Crystal & Symmetry & Theory & Median optical transition energy [eV] \\
\hline
Ba1 Hf1 O6 Pb2 & F-43m & GGA-PBEsol & 6.147 \\
delafossite AgAlO2 & R-3m & HSE06+BSE & 5.319 \\